Calculated properties

crystal  space group  case  functional  remark  result
RuCp2/Al(111) (clean surface)  -  molecularly adsorbed at 0.91 per nm²  rev-vdW-DF2  the same calculation in r2SCAN+rVV10 missed its lab check  adsorption energy, negative when adsorption is favourable -0.51 eV
Si  Fd-3m  recoiling Si atom, bonded to 4 Si, 144-atom cell at 0 K, kicked along [1 0.47 0.85], 16° from pointing at a bonded neighbour, on a line that passes 0.7 Å from the Si atom 2.3 Å ahead, one trajectory after a recoil of 14.3 eV  r2SCAN  not checked against measurements  maximum potential energy along the trajectory relative to the perfect crystal 12.26 eV
free pair of neutral boron and chlorine atoms  -  lowest-lying electronic state obtained  scalar-relativistic r2SCAN  -  highest occupied molecular orbital (HOMO) energy at r = 1.3 Å -5.13 eV; highest occupied molecular orbital (HOMO) energy at r = 1.4 Å -5.40 eV
monoclinic Ga2O3  -  C substituting for O (C_O), C relaxed to an interstitial-like position beside the vacated threefold O site (two tetrahedrally coordinated Ga neighbors), charge state +4, defects at 1×10²⁰ cm⁻³, phonon-carrier scattering not included  PBEsol (partly with r2SCAN force constants) + T-matrix and Boltzmann transport  the same calculation in r2SCAN missed its lab check on dopants that give free carriers; the defect's scattering is probably a little low; the longest shear waves are probably too slow; rough, as an atom is too loosely held to be harmonic  average phonon-defect scattering rate at 1 THz 34 ns⁻¹
Co(0001) (clean surface)  -  reaction Ru(EtCp)2 → Ru(EtCp)* + EtCp* (Ru(EtCp)2 = bis(ethylcyclopentadienyl)ruthenium) at a full inhibitor layer of (dimethylamino)trimethylsilane (bound by SiMe3(NMe2) → SiC5H14N* + ½ H2; 2.0 per nm²), less one molecule per cell,, 1.47 nm² slab cell, gas phase at 10 Pa  transition-state theory on rev-vdW-DF2//r2SCAN+rVV10  not checked against measurements; from a constrained structure, not a true saddle; with estimated vibrations  Arrhenius activation energy of the surface reaction starting from the adsorbed state at 250 °C 0.95 eV; log10 of the forward rate constant from the adsorbed state (s⁻¹) at 250 °C 4.0; log10 k_r (reverse reaction, k_r in s⁻¹) at 250 °C -2.2; base-10 logarithm of the per-site forward rate in s⁻¹ at 250 °C, assuming no reverse reaction -0.3
the gas-phase oxidative addition Ir(acac)(CO) + NH3 → IrH(acac)(NH2)(CO)  -  acac: acetylacetonate  ωB97X-D3(BJ)  a species has a lower, rearranged form  internuclear distance R(N-H) of the ruptured bond in the reaction product 2.99 Å; BO_Mayer(N–H) of the broken bond in the product 0.05; newly formed Ir–N bond distance in the product 1.94 Å; product Mayer bond order for the newly created Ir–N bond 1.10; newly formed Ir–H bond distance in the product 1.55 Å; product Mayer bond order for the newly created Ir–H bond 0.95
wurtzite GaN  P63mc  P on N's site next to interstitial N, in its lowest form at each charge  HSE06  not checked against measurements  charge-state +1 relaxation volume, Fermi level pinned to the valence band edge 18.3 Å³; charge-state +1 relaxation volume, Fermi level pinned to the conduction band edge 24.4 Å³; strain derivative of the defect formation energy, dE_f/dε, for biaxial tension in the (001) plane, q = +1, E_F at the VBM -450 meV/%; strain derivative of the defect formation energy for uniaxial stress along [100] (tensile strain positive), charge state +1, E_F at the VBM, minimum over defect orientations -204 meV/%; upper limit over orientations of the formation energy vs. tensile strain slope, uniaxial stress along [100], charge +1, Fermi energy at the valence band edge -83 meV/%
amorphous HfO2 with 6.7×10¹⁴ OH/cm²  -  reaction C4H9S* + H2O → BuSH + OH* at a full inhibitor layer of butanethiol (bound by BuSH + OH* → C4H9S* + H2O; 3.3 per nm²), 1.19 nm² slab cell, gas phase at 10 Pa  transition-state theory on r2SCAN+rVV10  this method missed its lab check on layers' densities and losses; an upper limit; from a constrained structure, not a true saddle; one patch of a glass that a learned potential made; with estimated vibrations  log10 of the net rate per site in s⁻¹ at 150 °C, for this reaction in the absence of competing ones -0.4; log10 of the net rate per site in s⁻¹ at 250 °C, for this reaction in the absence of competing ones 0.3; log10 of the net rate per site in s⁻¹ at 350 °C, for this reaction in the absence of competing ones 0.8; log10 of the net rate per site in s⁻¹ at 450 °C, for this reaction in the absence of competing ones 1.2
benzotriazole adsorbed on bare Ge(100), with buckled dimers (p(2×2))  -  molecularly adsorbed at 0.78 per nm²  rev-vdW-DF2//r2SCAN+rVV10  the same calculation in r2SCAN+rVV10 missed its lab check  adsorption energy, negative when adsorption is favourable -1.19 eV
O vacancy near the interface of La-doped HfO2/SiO2 on Si(001)  -  0.3 Å into the amorphous SiO2 from interface 3, the second interface of SiO2 with HfO2, total charge +1, reaction: H in the O vacancy → the vacancy + H on a nearby anion  HISS  one path at one site in one model; not checked against measurements  E_TS − E_IS 2.59 eV; reverse reaction barrier 0.43 eV; energy difference between final and initial states, E_f − E_i 2.16 eV
Mg and Ge co-doped wurtzite AlN (25% and 25% of cation sites, respectively)  -  fully relaxed Al24Mg12Ge12N48 supercell, one special quasi-random structure  HSE06  -  piezoelectrically stiffened longitudinal sound velocity along the c axis 9.44 km s⁻¹
V_O near the a-SiO2/a-InGaZnO4 interface, model 2  -  4.4 Å deep in the a-SiO2 layer measured from interface 1, bonded to 2 Si  r2SCAN  one site in one model; shallow levels aren't counted; a nearby site is lower; a lower state of another sort isn't counted  stable charge state at the a-InGaZnO4 VBM 2 e; most stable charge state when E_F lies at the CBM of a-InGaZnO4 0.00 e
gaseous SiCpCl2  -  name: dichloro(cyclopentadienyl)silicon  binary-encounter-Bethe (BEB) theory on Hartree-Fock orbitals with an ωB97M-V threshold  not checked against measurements  electron-impact total ionization cross section (TICS) at 70 eV 19.5 Å²; electron-impact total ionization cross section (TICS) at 100 eV 18.8 Å²; electron-impact total ionization cross section (TICS) at 200 eV 14.6 Å²; electron-impact total ionization cross section (TICS) at 500 eV 8.46 Å²; electron-impact total ionization cross section (TICS) at 1000 eV 5.09 Å²
beta-Si3N4  P63/m  Ge on N's site, in its lowest form at each charge  DD-r2SCAN  not checked against measurements  lowest principal value of the elastic dipole tensor for q = -1, E_F = E_VBM (positive = expansive) 3.9 eV; middle principal elastic dipole moment at charge -1, Fermi level at VBM (sign convention: positive expands the crystal) 25.5 eV; highest principal component of the elastic dipole tensor, P_max (charge state -1, Fermi level at the valence band maximum, positive for expansion of the host) 34.2 eV
Σ25 (534)[11-2] symmetric tilt grain boundary in CsCl-type IrAl  -  -  RPBE  not checked against measurements  work of separation, W_sep 2.80 J/m2
amorphous InGaZnO4 of low density (5.53 g/cm³)  -  In atom (bonded to 6 O; to 5 O without the defect; 2.61 Å from the defect) at interstitial H (charge -1; as a hydroxyl; nearest metals Zn at 2.3 Å, In at 2.5 Å, In at 2.6 Å, In at 3.0 Å and Ga at 3.5 Å)  HSE06 on r2SCAN geometries  such values missed their lab check, which had only other elements; a learned potential made the glass; metals trap two of the electrons, and in HSE06 such forms are almost never as stable as charge +1; includes a lasting rearrangement of the glass  ¹¹⁵In nuclear quadrupole coupling constant (C_Q) 217 MHz
reactant complex of the gas-phase abstraction Ru(EtCp)2 + H → Ru(cyclo[C(CHCH3)CHCHCHCH])(EtCp) + H2  -  spin doublet  PW6B95-D3(BJ)//ωB97X-D3(BJ)  not checked against measurements  H(298 K) − ΣH(free reactants, 298 K) -1.3 kJ/mol
polar orthorhombic (Pca21) Hf0.5Zr0.5O2 with La on 6.25% of the cation sites and compensating vacancies on 1.56% of the O sites  -  (111) film at +1% biaxial strain, one quasi-random Hf15Zr15La2O63 cell, uniform polarization reversal with oxygen crossing the cation planes, through Pbcm  PBEsol  not checked against measurements  transition-state energy for polarization switching, relative to the initial polar state 141.9 meV per formula unit; ΔE(reversed − initial), same dopant site occupancy 1.9 meV per formula unit; P_s along c (ΔP/2) 67.1 μC cm⁻²
surface reaction CCC_ads → C2_ads + C_ads at the Al/Rh-terminated (110) surface of RhAl  -  -  rev-vdW-DF2  -  stretched C–C distance of the dissociating bond in the transition state 2.01 Å; ν‡ (magnitude of the imaginary frequency, fixed slab) 420 cm⁻¹; Q_ads^TS (Bader, net) -1.81 e; ΔZPE‡ (forward) -0.07 eV
dangling bond of Si3≡Si• type near the Si(001)/Al2O3 interface  -  0.9 Å into the Si from interface 1, the upper (001) face of Si against Al2O3, total charge 0, reaction: Si• + H2 → Si-H + H  RPBE + transition-state theory with a kT/h prefactor  one path at one site in one model; the bonds that change differ from those named; the released atom ends up bonded, not free; the same calculation in HSE06 missed its lab check  common logarithm of the forward rate coefficient in s⁻¹, with zero-point correction, at 125 °C 2.7; common logarithm of the forward rate coefficient in s⁻¹, with zero-point correction, at 400 °C 7.1; log10 of the ZPE-corrected reverse rate constant in s⁻¹ at 125 °C -1.7; log10 of the ZPE-corrected reverse rate constant in s⁻¹ at 400 °C 4.5
missing O atom near the interface of amorphous Al2O3 with amorphous InGaZn4O7  -  layer: amorphous Al2O3, distance from interface 1: 0.1 Å, bonded atoms: 2 Al + 2 Zn  HSE06  one site in one model; one charge is only metastable; a nearby site is lower; a lower state of another sort isn't counted; not converged with the cell's size; a lower structure may be missing; this method missed its lab check  Fermi level above the amorphous InGaZn4O7 VBM at which charge states +2 and +1 have equal formation energy 3.27 eV; E_CBM(a-InGaZn4O7) − ε(+2/+1) -0.80 eV; Fermi level above the amorphous Al2O3 VBM at which charge states +2 and +1 have equal formation energy 3.13 eV; E_CBM(a-Al2O3) − ε(+2/+1) 2.31 eV; Fermi level above the amorphous InGaZn4O7 VBM at which charge states +2 and 0 have equal formation energy 2.76 eV; E_CBM(a-InGaZn4O7) − ε(+2/0) -0.28 eV
zinc-blende ZnTe  -  Re substituting for Zn (Re_Zn)  HSE06  -  minimum Re–Zn interatomic distance in charge state -2 2.50 Å; off-center distance of the Re dopant, charge state -2 0.39 Å
imidazole adsorbed on α-cristobalite SiO2(101) with 2.4 OSiMe3 and 2.4 OH per nm²  -  molecularly adsorbed at 0.61 per nm²  r2SCAN+rVV10  one of several forms of this termination  substrate deformation energy E_def,sub 0.25 eV; adsorbate contribution to the deformation energy 0.01 eV; interaction energy between the distorted adsorbate and distorted surface -1.13 eV; nonlocal dispersion component of E_ads -0.33 eV
gaseous Hf(O)H2  -  name: dihydridooxohafnium  CCSD(T)//ωB97X-D3(BJ)  not checked against measurements  vertical ionization energy 10.35 eV; adiabatic ionization energy (rearranged cation) 7.46 eV; VEA 1.40 eV; electron affinity E(optimized neutral) − E(optimized anion) 1.49 eV; anion vertical detachment energy 1.55 eV